DFT results

Within r2SCAN, the Ni-Ag-Cu compound NiAgCu<sub>2</sub> (#123) is found to have an electronic density of states near the Fermi level (within about 0.4 eV) of 0.628 states/eV per atom.
Within GAM, the Ta-Ru-Rh-Al compound TaRu<sub>2</sub>RhAl<sub>2</sub> (#99) is found to have an electronic density of states near the Fermi level (within about 0.4 eV) of 0.595 states/eV per atom.
A Zn<sub>Mn</sub> center in Mo-Mn-Co compound MoMnCo<sub>2</sub> (#123) (1 of 8 replaced) was studied in vdW-DF2, where its electronic density of states near the Fermi level (within about 0.4 eV) equals 0.911 states/eV per atom, its spin polarization P close to the Fermi level equals -5.17 %, its total spin moment per cell equals 5.665 Bohr magnetons and its largest on-site spin moment equals 1.117 Bohr magnetons.
Within PBEsol, the vanadium boride V<sub>2</sub>B<sub>3</sub> (#63) is found to have an electronic density of states near the Fermi level (within about 0.4 eV) of 0.394 states/eV per atom.
the Zr-Ti-Zn-Ga compound ZrTiZnGa (#22) was studied in r2SCAN, where its electronic density of states near the Fermi level (within about 0.4 eV) equals 0.718 states/eV per atom.
A Va<sub>Ti</sub><sup>×</sup> center in tungsten titanium tin sulfide WTi<sub>2</sub>SnS<sub>8</sub> (#12) (calculated in a cell of 36 atoms) was studied in r2SCAN+SOC, where its electronic density of states near the Fermi level (within about 0.4 eV) equals 0.286 states/eV per atom.
Within r2SCAN, a Pt<sub>Ni</sub> center in Ti-Ni-Al compound TiNiAl<sub>2</sub> (#156) (1 of 9 replaced) is found to have an electronic density of states near the Fermi level (within about 0.4 eV) of 0.611 states/eV per atom.
Within LDA, Fe2Pd2Ni3Pt3 (P1) is found to have an electronic density of states near the Fermi level (within about 0.4 eV) of 1.050 states/eV per atom, a spin polarization P close to the Fermi level of -39.29 % and a largest on-site spin moment of 2.973 Bohr magnetons.
Within r2SCAN, a Ca<sub>Pu</sub> center in PuCl<sub>3</sub> (plutonium trichloride) (#176) (1 of 6 replaced) (remark: doubtful) is found to have an electronic density of states near the Fermi level (within about 0.4 eV) of 0.520 states/eV per atom and a spin polarization P close to the Fermi level of 100 %.
Within r2SCAN, a La<sub>U</sub> center in uranium copper silicide UCu<sub>2</sub>Si<sub>2</sub> (#139) (1 of 5 replaced) is found to have an electronic density of states near the Fermi level (within about 0.4 eV) of 0.528 states/eV per atom, a spin polarization P close to the Fermi level of 59.83 %, a total spin moment per cell of 10.32 Bohr magnetons and a largest on-site spin moment of 2.376 Bohr magnetons.
Within SOGGA11, Ca2Pd4ZnGe3 (P-4m2) is found to have an electronic density of states near the Fermi level (within about 0.4 eV) of 0.504 states/eV per atom.
the vanadium tin sulfide VSnS<sub>4</sub> (#31) was studied in LDA, where its electronic density of states near the Fermi level (within about 0.4 eV) equals 0.507 states/eV per atom, its spin polarization P close to the Fermi level equals 53.10 % and its largest on-site spin moment equals 0.974 Bohr magnetons.
A neutral Ni-on-Ti antisite in Ti2Ni3Cu (P-3m1) (36-atom cell) was studied in HSE06 (remark: doubtful: a reported test of magnetic order or of stability may not show what is said of it), where its electronic density of states near the Fermi level (within about 0.4 eV) equals 0.530 states/eV per atom.
Within rMS-RPBEl, Pd substituting for Ag in W4Ag (I4/m) (1 in 5) is found to have an electronic density of states near the Fermi level (within about 0.4 eV) of 0.794 states/eV per atom.
Y<sub>2</sub>Co<sub>4</sub>Si<sub>3</sub>P (#99) was studied in PBEsol, where its electronic density of states near the Fermi level (within about 0.4 eV) equals 0.644 states/eV per atom, its spin polarization P close to the Fermi level equals 6.68 % and its largest on-site spin moment equals 0.278 Bohr magnetons.
Within HSE06, an In<sub>Al</sub> center (site 3 of 4) in Ag-Cu-Al compound Ag<sub>2</sub>Cu<sub>3</sub>Al<sub>2</sub> (#156) (6.25% In-doped) is found to have an electronic density of states near the Fermi level (within about 0.4 eV) of 0.202 states/eV per atom.
Within PBEsol, a Ru<sub>Mg</sub><sup>×</sup> center in magnesium ruthenium germanide MgRu<sub>2</sub>Ge<sub>2</sub> (#127) (calculated in a cell of 30 atoms) is found to have an electronic density of states near the Fermi level (within about 0.4 eV) of 0.459 states/eV per atom.
A Sn<sub>Ge</sub><sup>×</sup> center (site 3 of 8) in SnGe<sub>4</sub>Si (#1) (calculated in a cell of 24 atoms) was studied in HSE06, where its electronic density of states near the Fermi level (within about 0.4 eV) equals 0.015 states/eV per atom.
Na substituting for In (site 2 of 3) in Pt3In2 (P63/mmc) (1 in 16) was studied in PBEsol, where its electronic density of states near the Fermi level (within about 0.4 eV) equals 0.318 states/eV per atom.
the Ba-Mg-Au-Ag compound BaMgAuAg (#160) was studied in HSE06, where its electronic density of states near the Fermi level (within about 0.4 eV) equals 0.427 states/eV per atom.
Within r2SCAN, the hafnium titanium carbide Hf<sub>2</sub>Ti<sub>6</sub>C<sub>5</sub> (#8) is found to have an electronic density of states near the Fermi level (within about 0.4 eV) of 0.459 states/eV per atom.
the Mg-Pd-Ga compound Mg<sub>3</sub>Pd<sub>3</sub>Ga<sub>2</sub> (#63) was studied in HSE06, where its electronic density of states near the Fermi level (within about 0.4 eV) equals 0.294 states/eV per atom.
the W-Pt-Cu compound WPt<sub>3</sub>Cu<sub>2</sub> (#123) was studied in rev-vdW-DF2, where its electronic density of states near the Fermi level (within about 0.4 eV) equals 0.621 states/eV per atom.
the yttrium silver aluminum germanide YAgAl<sub>4</sub>Ge<sub>2</sub> (#166) was studied in EV93, where its electronic density of states near the Fermi level (within about 0.4 eV) equals 0.235 states/eV per atom.
Within PBEsol, Ge5Te6 (C2/m) is found to have an electronic density of states near the Fermi level (within about 0.4 eV) of 0.478 states/eV per atom, an isotropic shear modulus μ (Hill approximation) of 18.82 GPa, a polycrystalline Young's modulus (Hill) of 49.64 GPa, a VRH Poisson's ratio of 0.318, a polycrystalline longitudinal sound velocity of 3.304 km s⁻¹ and a polycrystalline transverse sound velocity of 1.706 km s⁻¹.
Within rev-vdW-DF2, an Ag<sub>Al</sub> center in tantalum aluminum carbide Ta<sub>4</sub>AlC<sub>3</sub> (#194) (16.7% Ag-doped) is found to have an electronic density of states near the Fermi level (within about 0.4 eV) of 0.261 states/eV per atom.
A Si<sub>As</sub> center in Sc<sub>8</sub>CAs<sub>3</sub>S<sub>3</sub> (#166) (1 of 6 replaced) was studied in HSE06, where its electronic density of states near the Fermi level (within about 0.4 eV) equals 0.416 states/eV per atom.
A Va<sub>Mg</sub><sup>×</sup> center in Mg-W-Pd compound MgWPd<sub>6</sub> (#123) (calculated in a cell of 32 atoms) was studied in r2SCAN, where its electronic density of states near the Fermi level (within about 0.4 eV) equals 0.448 states/eV per atom.
Ba6Mg2In (Fmmm) was studied in r2SCAN+SOC, where its electronic density of states near the Fermi level (within about 0.4 eV) equals 0.998 states/eV per atom.
Within HSE06, the calcium gallium germanide Ca<sub>5</sub>GaGe<sub>2</sub> (#140) (remark: doubtful: the average over energy may be far from the value at the Fermi level itself, and can even change the other way) is found to have an electronic density of states near the Fermi level (within about 0.4 eV) of 0.492 states/eV per atom.
A Va<sub>Pt</sub><sup>×</sup> center (next to 3 Au, 6 Cu and 3 Pt) in Pt-Au-Cu compound Pt<sub>3</sub>Au<sub>2</sub>Cu<sub>4</sub> (#12) (calculated in a cell of 36 atoms) was studied in r2SCAN+SOC, where its electronic density of states near the Fermi level (within about 0.4 eV) equals 0.442 states/eV per atom.
the La-Ag-Al compound LaAg<sub>2</sub>Al<sub>2</sub> (#129) was studied in HSE06, where its electronic density of states near the Fermi level (within about 0.4 eV) equals 0.503 states/eV per atom.